Computed values

p(2×2)-O on Ir(111) at a quarter monolayer in fcc hollows, band of the C-H stretch of CH bonded to two C and Ru (the lower in wavenumber of 2 such; one mode per cell) at the reacting site after the step Ru(EtCp)2 → C14H17Ru* + H* (Ru(EtCp)2 dissociates at a C-H bond of an ethyl's CH3), in-plane cell area of 1.0 nm² by DFT (PBEsol) (remark: not checked against measurements; the product may have lower forms) => infrared intensity per cell for polarization perpendicular to the surface 0.6 km/mol
Al(iPr-amd)(CH3)2 adsorbed on Co(0001), iPr-amd: N,N'-diisopropylacetamidinate by r2SCAN+rVV10//rev-vdW-DF2 (remark: the same calculation in rev-vdW-DF2 missed its lab check; some starts fell apart, so it may be short-lived) => adsorption energy E$_{ads}$ (negative = bound) -1.31 eV, formation energy relative to Al(s), CH$_{4}$(g), NH$_{3}$(g) and H$_{2}$(g) 6.33 eV
reaction Rh(CH2CHCH2)(CO)2* → Rh(CH2CHCH2)(CO)* + CO* on Si-terminated MnP-type RhSi(011) (axes b < a < c) precovered with 3.8 CH2CHCH2 per nm², in-plane cell area 1.58 nm² by RPBE//rev-vdW-DF2 (remark: the layer has a lower arrangement that the search missed; the layer rearranges into a higher form than its reference, and a lower one may exist; the clean surface's value is doubtful) => change in apparent activation energy relative to the clean surface, both measured from the gas phase 1.99 eV
rhombohedral AlLaO$_{3}$, (Ca$_{La}$ + H$_{i}$) complex, ground-state structure at each charge state q by DD-r2SCAN (remark: rough, as the host's stress is far from linear; the pair may not be bound; not checked against measurements) => lowest eigenvalue of the elastic dipole tensor in charge state -2, with the Fermi level at the VBM (positive for lattice expansion) -3.3 eV, elastic dipole tensor, middle principal component, q = -2, E$_{F}$ at VBM, positive if the defect expands the lattice 10.3 eV, largest principal elastic dipole component, q = -2, Fermi level referenced to and set at the VBM (positive sign for lattice dilation) 12.6 eV
gaseous SnF4(CO), name: carbonyltetrafluorotin by binary-encounter-Bethe (BEB) theory on G0W0 levels//ωB97X-D3(BJ) (remark: not checked against measurements) => Maxwellian EII rate coefficient at kT_e = 2 eV 2.3e-17 m³/s, Maxwellian EII rate coefficient at kT_e = 3 eV 4.3e-16 m³/s, Maxwellian EII rate coefficient at kT_e = 5 eV 5.3e-15 m³/s, Maxwellian EII rate coefficient at kT_e = 10 eV 4.3e-14 m³/s
wurtzite-structure ZnO containing 8.33 at.% sodium and 8.33 at.% aluminum relative to total cations, zero stress, one Zn$_{40}$Na$_{4}$Al$_{4}$O$_{48}$ SQS supercell, coherent switching path through the planar layered-hexagonal structure by r2SCAN+rVV10 (remark: not checked against measurements) => activation barrier for ferroelectric switching 68.4 meV per formula unit, reaction energy of polarization switching, E$_{final}$ − E$_{initial}$, without dopant rearrangement 3.0 meV per formula unit, P$_{sp}$ (half the switching charge along c) 84.2 μC/cm2
N-for-O substitution in amorphous Ga-Zn oxide with 1 Ga to every 2 Zn, mean over sites, E$_{F}$ = E$_{c}$, versus ½N$_{2}$ and ½O$_{2}$ by HISS (remark: a learned potential made the glass; not checked against measurements, and a related check on crystals missed; a single hole may be bound too weakly) => defect formation energy E^f[X^q] for q = 0 4.71 eV
Si-Br cleavage reaction between the OH⁻ anion and halogen-etched silicon in aqueous media (cluster model: Si(SiH$_{3}$)$_{3}$-Br), explicit solvation by 4 extra waters, 1 molar etchant, direct channel, not via an adduct by ωB97M-V/SMD//B3LYP-D4 (remark: this method missed its lab check) => reactant-complex free energy at 25 °C, referenced to the free reactants 27.6 kJ/mol, relative Gibbs energy of the post-reaction complex (25 °C, separated reactants as zero) -88.3 kJ/mol
gaseous Ga(Me-amd), name: (N,N'-dimethylacetamidinato)gallium by G0W0@ωB97X-D3(BJ)//ωB97X-D3(BJ) (remark: not checked against measurements) => binding energy of occupied level 14, counted from the highest, with levels of like energy grouped 21.1 eV, binding energy of occupied level 15, counted from the highest, with levels of like energy grouped 22.9 eV, binding energy of occupied level 16, counted from the highest, with levels of like energy grouped 23.8 eV, binding energy of occupied level 17, counted from the highest, with levels of like energy grouped 25.0 eV, binding energy of occupied level 18, counted from the highest, with levels of like energy grouped 26.4 eV, binding energy of occupied level 19, counted from the highest, with levels of like energy grouped 29.0 eV
reaction Rh(acac)3* + O* → Rh(CH3C(O)CHC(CH2)O)(acac)2* + OH* on Rh(211) precovered with 5.6 O per nm², 1.78 nm² cell, acac: acetylacetonate by rev-vdW-DF2 (remark: this method missed its lab check on clean surfaces' barriers; the layer rearranges into a higher form than its reference, and a lower one may exist) => activation energy E$_{a}$ (reference: reactants adsorbed separately) 1.16 eV
CH3C(O)CHC(CH2)O adsorbed on Si-terminated IrSi(011) (axes b < a < c) precovered with 2.5 OH per nm², 1.57 nm² cell by rev-vdW-DF2 (remark: this method missed its lab check on clean surfaces) => energy of formation from CH$_{4}$(g), H$_{2}$O(g) and H$_{2}$(g) 3.54 eV, coverage-induced change in adsorption energy from the clean surface (positive if weaker) 0.03 eV
O vacancy with added NH near the interface of SiO2 on Si(001) (model 2), z = 0.8 Å into Si, with z = 0 at interface 1 by DFT (r2SCAN) (remark: one site in one model; shallow levels aren't counted) => stable charge state throughout the Si band gap 0.00 e
reaction Al(C2H5)3* → Al(C2H5)2* + C2H5* on Al-terminated γ-TiAl(110) precovered with 17.5 F per nm², in-plane cell area 1.37 nm² by optB88-vdW//rev-vdW-DF2 (remark: the same calculation in rev-vdW-DF2 missed its lab check on clean surfaces' barriers; the layer has a lower arrangement that the search missed; the barrier may be too high, as the path starts above the reactants' lowest state; the surface itself rearranges; the search may have missed a lower arrangement of the layer; may include a further rebuilding of the surface; it binds differently on the clean surface) => change in apparent activation energy relative to the clean surface, both measured from the gas phase 0.53 eV
initially bare Mo(211), after adsorbing 2.1 Br per nm², 0.97 nm² cell by r2SCAN+rVV10 (remark: its electronic state is in doubt; r2SCAN+rVV10's magnetism here may be an artefact; this method missed its lab check on level shifts) => E$_{vac}$ − E$_{F}$ 4.47 eV, work function change upon surface modification 0.27 eV
the reaction SiH2Cl2* → SiHCl2* + H* on Ni/Si-terminated NiSi(111) precovered with 1.9 (Cp) per nm², 1.54 nm² cell by RPBE//rev-vdW-DF2 (remark: getting through the layer probably has a higher barrier; no saddle, as the path falls straight to the products) => maximum energy along the proposed path relative to the separately adsorbed products 1.36 eV, energy of the highest point on the proposed path relative to the gas-phase reactant 0.28 eV
HfN in No. 225, Cr$_{i}$ center by RPBE on r2SCAN geometries (remark: not checked against measurements) => solution energy of Cr relative to bulk Cr 7.88 eV
the gas-phase insertion RuF5 + SiF2 → Ru(SiF3)F4 by PW6B95-D3(BJ)//ωB97X-D3(BJ) (remark: the same calculation in ωB97M-V missed its lab check on transition metals' reaction enthalpies; a species has a lower, rearranged form) => enthalpy change from reactants to products at 298 K -408.9 kJ/mol
wurtzite GaN in No. 186, (In$_{Ga}$ + Li$_{Ga}$) complex, charge -1, spin 1/2, about Cs symmetry, nucleus: In with 4 N at 2.08 to 2.13 Å, part of the defect, 5.05 Å from the atom with the most spin by r2SCAN on HSE06 geometries => ¹¹⁵In nuclear quadrupole coupling constant -101 MHz, net spin within the atom's Voronoi cell 0.003 electrons
Ta(110) slab with a single Rh-for-Ta substitution at 4.6 Å depth by rev-vdW-DF2 => height of the rhodium atom over the uppermost atoms of the pristine surface -4.61 angstrom, Δr(Rh) relative to the lattice site 0.04 angstrom, shortest d(Rh–Ta) 2.82 angstrom, atoms-in-molecules (AIM) charge of rhodium -1.30 e, largest shift in a host atom's position 0.07 angstrom
amorphous In-Ga-Zn oxide (In:Ga:Zn = 1:1:4), O atom (bonded to 2 Ga and 2 Zn; to 2 Ga and 1 Zn without the defect; 3.45 Å from the defect) at an O vacancy holding one H (charge +1; as H on metal; the missing O was bonded to 2 Ga and 2 Zn; nearest metals Ga at 1.8 Å, Ga at 1.9 Å, Zn at 2.5 Å, Zn at 2.7 Å and Zn at 3.3 Å) by DFT (r2SCAN) (remark: not checked against measurements; a learned potential made the glass; includes a lasting rearrangement of the glass; without the cell's charged background, about 0.2 eV higher per unit of positive charge; with the core hole its sign may differ) => initial-state O 1s core-level binding energy shift relative to the O average in the defect-free film 0.44 eV, ΔE$_{B}$(O 1s, initial state) with respect to the same site in the defect-free cell 0.06 eV
HfO$_{2}$ in the polar orthorhombic Pca2₁ phase with Y on 12.5% of the cation sublattice, layered by filling adjacent cation planes ⊥ b in turn, and charge-compensating vacancies on 3.12% of O sites, zero stress, Hf$_{28}$Y$_{4}$O$_{62}$ supercell, single domain, axis 1 ∥ long axis, axis 3 ∥ P (fluorite reference) by DFT (r2SCAN) (remark: not checked against measurements) => elastic constant C$_{11}$ 347 GPa, elastic constant C$_{22}$ 384 GPa, elastic constant C$_{33}$ 386 GPa, elastic constant C$_{23}$ 124 GPa, elastic constant C$_{13}$ 103 GPa, elastic constant C$_{12}$ 132 GPa
BN in No. 216, (C$_{N}$ + C$_{N}$) complex, charge +1, spin 1/2, about C2v symmetry, nucleus: C with 3 B at 1.57 to 1.59 Å, part of the defect and with the most spin, mean of 2 alike by r2SCAN on HSE06 geometries (remark: in a test radical the isotropic part was over 25% off the all-electron value) => ¹³C Fermi contact term a 17.8 MHz, anisotropic ¹³C HFC A$_{aniso}$ (A∥ = A$_{iso}$ + 2A_aniso) 17.7 MHz
ZrHfO$_{4}$ in No. 7, (Ga$_{Hf}$ + La$_{Zr}$) complex, polar orthorhombic phase, Hf and Zr in alternate (001) planes, charge -2, atom: Ga with 6 O at 1.88 to 2.44 Å, part of the defect by PBEsol ΔSCF on r2SCAN geometries (remark: such values missed their lab check, which had only other elements) => Ga 2p core-level shift with respect to Ga_Hf in the -1 charge state -0.18 eV
bare α-Al2O3(0001), Cl atom (bonded to Nb, and to Al of the surface; one of 3 alike) of intact adsorbed NbCl5, coverage 0.73 per nm² by r2SCAN on r2SCAN+rVV10 geometries (remark: at best metastable, as a reacted form is lower) => ground-state Bader charge of Cl -0.66 e, Q$_{Bader}$ of Cl (final state, incl. core-hole charge) 0.01 e, core-hole-induced increase in the adsorbate's Bader electron count (overestimates CT) 0.22, highest minus lowest initial-state Cl 2p3/2 core-level shift (CLS) among like atoms 0.23 eV
amorphous 1:3:6 indium-gallium-zinc oxide, In atom (neighbours O at 2.05, 2.08, 2.16, 2.22 and 2.22 Å; nearest metal Zn at 2.97 Å; 2.37 Å from the defect) at an O vacancy (charge +2; the missing O was bonded to 1 In and 3 Zn; nearest metals Zn at 2.2 Å, Zn at 2.2 Å, Zn at 2.3 Å, In at 2.4 Å and Zn at 3.0 Å) by HSE06 on r2SCAN geometries (remark: such values missed their lab check, which had only other elements; a learned potential made the glass; includes a lasting rearrangement of the glass) => C_Q(¹¹⁵In) -289 MHz, EFG asymmetry parameter η 0.49
bare W(110), band of the bend of CH bonded to two C and W (mixed with the C-C stretch of CH bonded to two C and W; the 7th highest in wavenumber of 7 such; 3 modes per cell) at the reacting site after the step aniline → NHPh* + H* (aniline dissociates at a bond to H), 1.1 nm² cell by rev-vdW-DF2 (remark: not checked against measurements; the product may have lower forms) => infrared intensity per cell for polarization perpendicular to the surface 4.8 km/mol
h-BN-like AlN with 6.25% Zr and 2.08% compensating vacancies on the cation sublattice, constrained to be planar, +2% biaxial strain relative to the wurtzite phase's (0001) plane, one Al$_{44}$Zr$_{3}$N$_{48}$ SQS cell by DFT (PBEsol) (remark: the same calculation in HSE06 missed its lab check) => calculated band gap (counting any defect levels) 2.46 eV
rutile cell of 16 TiO$_{2}$ formula units in which 2 La and 1 W occupy Ti sites, lowest in energy of the arrangements tried, relaxed to σ$_{ij}$ = 0, P1 space group, indexed on the ideal rutile cell with a ≤ b by PBEsol on r2SCAN+rVV10 geometries (remark: not checked against measurements; the rutile cell is partly reconstructed; the rutile cell can't hold a distortion that may lower it) => mean La Born charge Z* parallel to a 4.24 e, average Z*$_{bb}$(La) 4.22 e, mean La Born charge Z* parallel to the c axis 5.41 e, mean O Born charge Z* parallel to a -2.75 e, average Z*$_{bb}$(O) -2.75 e, mean O Born charge Z* parallel to the c axis -3.12 e
clean θ-TaN(0001) slab terminated in Ta, ordered monolayer of the phosphonic acid C4H11O3P (R-PO(OH)2 → RPO3H* + ½ H2, R = butyl), 4.48 × 10¹⁴ molecules/cm², 1 per cell by BEEF-vdW on rev-vdW-DF2 geometries (remark: not checked against measurements) => substrate work function before coating 5.26 eV
amorphous In-Zn-O with In:Zn = 2:1, In atom (bonded to 5 O; 2.99 Å from the defect) at interstitial H (charge +1; as a hydroxyl; nearest metals Zn at 2.3 Å, In at 2.6 Å, In at 2.7 Å, In at 2.8 Å and In at 3.0 Å) by DFT (r2SCAN) (remark: such values missed their lab check, which had only other elements; a learned potential made the glass) => C_Q(¹¹⁵In) -156 MHz, EFG asymmetry parameter η 0.79
α-quartz GeO$_{2}$, Cu$_{i}$ center, lowest-energy structure on the migration pathway by hybrid DFT (HSE06) (remark: a rival form or path lies close; not checked against measurements) => charge-state +2 relaxation volume, Fermi level pinned to the valence band edge 3.5 Å^3, charge-state +2 relaxation volume, Fermi level pinned to the conduction band edge 21.4 Å^3
pre-reaction complex of the gas-phase protolysis PtCl2(CO)2 + H2O2 → Pt(OOH)Cl(CO)2 + HCl, spin singlet by ωB97X-D3(BJ) => r_H–Cl (bond formed during the reaction) 2.28 angstrom, H–Cl Mayer BO (bond made in the reaction) 0.09